First-principles data

formula, symmetry, system, functional, remark, result
Co7Rh4Ru3, No. 156, "Mn at the Co position (site 1 of 7), with 4.76% manganese", PBEsol, -, lattice constant a 2.617 Å; cell parameter along the c axis 28.59 Å; avg. dopant–NN distance (12 neighbors) 2.533 Å; change in cell volume per atom 0.154 %
Al3Co4Ge, No. 47, "Fe at the Co position (next to 8 Al), site fraction 1/16", r2SCAN, doubtful, lattice constant a 2.853 Å; length of lattice vector b 4.010 Å; cell parameter along the c axis 8.015 Å; avg. dopant–NN distance (8 neighbors) 2.448 Å; change in cell volume per atom 0.144 %
Sn4Ge11Si, P3m1, "Sb substituting for Sn (site 3 of 4), 1 in 12", r2SCAN, -, lattice constant a 4.154 Å; cell parameter along the c axis 27.51 Å; avg. dopant–NN distance (4 neighbors) 2.653 Å; change in cell volume per atom 0.327 %
PdNb2S6, C2/m, "Bi substituting for S (site 2 of 3), 1 in 18", r2SCAN+D3(BJ), -, lattice constant a 12.14 Å; length of lattice vector b 3.250 Å; cell parameter along the c axis 10.31 Å; avg. dopant–NN distance (3 neighbors) 2.906 Å; change in cell volume per atom 2.929 %
VW2GeSi5, Fmm2, -, PBEsol, -, lattice constant a 4.520 Å; length of lattice vector b 13.57 Å; cell parameter along the c axis 7.849 Å; volumetric mass density 8.717 g/cm³; average distance from each atom to its closest neighbor 2.581 Å; separation of the closest pair of atoms 2.569 Å
Nb5Ta4, No. 164, "Mn at the Ta position (next to 8 Nb), site fraction 1/16", r2SCAN, -, lattice constant a 4.662 Å; cell parameter along the c axis 8.526 Å; avg. dopant–NN distance (8 neighbors) 2.754 Å; change in cell volume per atom -1.040 %
Sc3ZnN2, P63/mmc, "Al substituting for Zn, 1 in 8", PBEsol, -, lattice constant a 3.167 Å; cell parameter along the c axis 19.39 Å; avg. dopant–NN distance (12 neighbors) 3.088 Å; change in cell volume per atom 0.332 %
Sr2IrRh3, R-3m, -, r2SCAN, -, lattice constant a 5.494 Å; cell parameter along the c axis 13.11 Å; volumetric mass density 9.827 g/cm³; average distance from each atom to its closest neighbor 2.851 Å; average distance from Sr to its 16 nearest neighbors 3.229 Å
Ca3Ge4Ir2, No. 12, "Mn at the Ir position, site fraction 1/8", PBEsol, -, lattice constant a 10.88 Å; length of lattice vector b 4.290 Å; cell parameter along the c axis 8.124 Å; avg. dopant–NN distance (4 neighbors) 2.406 Å; change in cell volume per atom -0.224 %
T′-La2CuO4, I4/mmm, "Pd substituting for Cu, 1 in 5", r2SCAN, -, lattice constant a 4.004 Å; cell parameter along the c axis 12.62 Å; avg. dopant–NN distance (4 neighbors) 2.081 Å; change in cell volume per atom 0.649 %
BaCo2Si2, I4/mmm, "Ni substituting for Si, 1 in 10", r2SCAN, -, lattice constant a 3.939 Å; cell parameter along the c axis 11.95 Å; avg. dopant–NN distance (4 neighbors) 2.355 Å; change in cell volume per atom -0.755 %
CoGaPdTi, No. 119, "Ge at the Ga position, site fraction 1/8", r2SCAN, -, lattice constant a 3.893 Å; cell parameter along the c axis 7.092 Å; avg. dopant–NN distance (12 neighbors) 2.674 Å; change in cell volume per atom 0.085 %